Simulation summary

[HISS + one-dimensional multiphonon theory with HSE06 coupling] HfO₄Zr (Pc), O vacancy neighboring the Zr vacancy, on the O site with 1 Hf + 2 Zr neighbours at a mean 2.11 Å, net spin 0 μB at charge 0 and 1 μB at charge -1 (remark: one charge is never the lowest (negative U); the carrier changes its orbital on the way; one vibration describes it poorly; the host also self-traps holes; other routes probably dominate; such values missed their lab check badly, and real capture can be far faster): hole capture cross section by direct multiphonon emission at 300 K for the defect in charge state -1 = 7.7e-17 cm²
[DFT-HSE06] an O vacancy with added F near the interface of monoclinic HfO2(001) on amorphous SiO2, 0.7 Å into the monoclinic HfO2 from interface 1 (remark: one site in one model; a metastable level; its rebonding leaves an atom further out short of a bond; this method missed its lab check): trap energy above the monoclinic HfO₂ valence band, +1/0 transition = 5.07 eV, trap energy above the monoclinic HfO₂ valence band, 0/-1 transition = 4.56 eV
[r2SCAN+rVV10] pristine Ir(111) surface, reaction RuCp2 → C10H9Ru* + H* (dissociative adsorption), 1.02 nm² cell (remark: this method missed its lab check on barriers; a barrierless path may exist; the saddle may be that of another motion): energy barrier measured from the adsorbed state = 0.20 eV, ETS − E(separated reactants) = -0.76 eV, energy barrier of the reverse step = 0.75 eV, ΔE‡_overall, largest rise from any state to a subsequent one = 0.20 eV
[r2SCAN+rVV10] vitreous Hf₂Si₂O₅N₂, reaction Hf-O + H2 → Hf-H + H-O of one molecule with one Hf-O bond, at one 2.17 Å bond picked as typical, with the attacked Hf bonded to 6 O and 1 N, and the leaving O to 1 Si and 2 Hf at angles of 98° and 121° to the bond, with the molecule beside it, before it reacts (remark: a learned potential made the glass): r(Hf_attacked–O_leaving) = 2.17 Å, distance from the molecule-derived attacking H to the attacked Hf site = 3.69 Å, H–H separation between the attacking and transferring atoms of the molecule = 0.76 Å, leaving O–transferred H separation = 2.36 Å
[HSE06 ΔSCF on r2SCAN+rVV10 geometries] OH-terminated m-HfO₂(1̄11) (terminal OH: 2.3 nm⁻², bridging OH: 2.3 nm⁻²), C atom (bonded to O and 3 C; one of 4 alike) of intact adsorbed Hf(OtBu)4, coverage 0.57 per nm² (remark: its lab check passed, but had no case like this): C 1s binding energy (referenced to the vacuum level of the adsorbate-free surface, calibrated to one measured line) = 291.51 eV
[harmonic transition-state theory on RPBE//rev-vdW-DF2] reaction Ni(CH2CHCH2)(Cp)* → Ni(CH2CCH2)(Cp)* + H* on Si-terminated NiSi2(111) precovered with 5.2 CH2CHCH2 per nm², 1.15 nm² cell (remark: the surface itself rearranges; the layer rearranges into a lower form than its reference; the layer has a lower arrangement that the search missed; counts from the reactant's rearranged layer; the top may be too high, as its layer is in a higher form than the reactant's; the search may have missed a lower arrangement of the layer; may be too fast, as any rise to the separated fragments isn't counted; the reactant is unbound in this method, so this means little): log10 k_fwd (s⁻¹) at 200 °C = -24.2, log10 k_fwd (s⁻¹) at 300 °C = -18.0, log10 k_fwd (s⁻¹) at 400 °C = -13.7
[DFT-r2SCAN] Si, substitutional Pt atom neighboring a Si self-interstitial, net spin 1 μB at charge +1 and 0 μB at charge 0 (remark: it has rearranged away from the named sites; one charge would lose its carrier to a band; depends on the cell's size; this method missed its lab check): transition level ε(+1/0) measured from the VBM = -0.07 eV, transition level ε(+1/0) measured down from the CBM = 0.85 eV
[G0W0 from r2SCAN + r2SCAN relaxation energies] inverse spinel O₄SnZn₂ (P4₁22), Mg-on-Sn substitution (remark: the host's gap may be too narrow; the carriers probably lie mostly on the host's atoms; not converged with the cell's size; not checked against measurements): transition level ε(-1/-2) measured from the VBM = 1.43 eV